DFT results

Task: estimate the HSE06 result for O vacancy with added F near the amorphous SiO2/amorphous InGaZnO4 interface (model 2) (d_int = 0.4 Å (in a-SiO2, from interface #1)) (remark: one site in one model; one charge is only metastable; includes a wider rearrangement of the stack; this method missed its lab check).
Answer: transition level above valence band of amorphous InGaZnO4 (+1/0) 4.67 eV and transition level above valence band of amorphous InGaZnO4 (+1/-1) 3.63 eV